| compound | space group | method | DOS near E_F (about ±0.2 eV) [states/eV per atom] |
|---|---|---|---|
| La2PdCu3 | Pmm2 | SCAN+rVV10 | 0.642 |